Calculated properties

compound, symmetry, case, functional, remark, result
NbMo2Si6, C222, -, PBEsol, -, electronic density of states near the Fermi level (within about 0.4 eV) 0.271 states/eV per atom
AgCu₂Al, "P4mm, No. 99", -, MS-PBEl, -, electronic density of states near the Fermi level (within about 0.4 eV) 0.265 states/eV per atom
Ta₅V₂C₇, "R-3m, No. 166", "N incorporated on the C sublattice (site 3 of 4), 4.76% N", r2SCAN, -, electronic density of states near the Fermi level (within about 0.4 eV) 0.380 states/eV per atom
Ta₂W₂Se₇Te, "Pm, No. 6", -, HSE06+D3(BJ), -, electronic density of states near the Fermi level (within about 0.4 eV) 0.322 states/eV per atom
Ba3In2Bi3Sb, Cm, -, PBEsol, -, electronic density of states near the Fermi level (within about 0.4 eV) 0.302 states/eV per atom; enthalpy of mixing ΔH_mix from the C2/m end members Ba₃In₂Bi₄ and Ba₃In₂Sb₄ 0.594 meV atom⁻¹
Sn₃SiGe₄, "Amm2, No. 38", "neutral Sn vacancy (next to 2 Ge, 1 Si and 1 Sn), 32-atom cell", HSE06, doubtful: a label or description may not fit the structure that was computed, electronic density of states near the Fermi level (within about 0.4 eV) 0.170 states/eV per atom
TiS, "P-6m2, No. 187", -, r2SCAN, -, electronic density of states near the Fermi level (within about 0.4 eV) 0.265 states/eV per atom
Pd2Si, P31m, "W substituting for Si (site 2 of 2), 1 in 9", rMGGAC, -, electronic density of states near the Fermi level (within about 0.4 eV) 0.228 states/eV per atom
Fe3CoNi4, R3m, "Ga substituting for Ni (site 4 of 4), 25% Ga", r2SCAN, -, electronic density of states near the Fermi level (within about 0.4 eV) 0.818 states/eV per atom; spin polarization near the Fermi level -61.66 %; total magnetic moment per cell 11.99 Bohr magnetons; max. atomic spin moment m_s 2.984 Bohr magnetons
Ta₂CS₂, -, "Nb incorporated on the Ta sublattice in a sheet, 1 in 14", r2SCAN+D3(BJ)-ATM, -, electronic density of states near the Fermi level (within about 0.4 eV) 0.255 states/eV per atom
Ru₂B₃, "P6₃/mmc, No. 194", "Ni incorporated on the Ru sublattice, 1 in 16", HSE06, -, electronic density of states near the Fermi level (within about 0.4 eV) 0.170 states/eV per atom
RuSn₂, "I4/mcm, No. 140", "Os incorporated on the Ru sublattice, 1 in 8", AM05, -, electronic density of states near the Fermi level (within about 0.4 eV) 0.664 states/eV per atom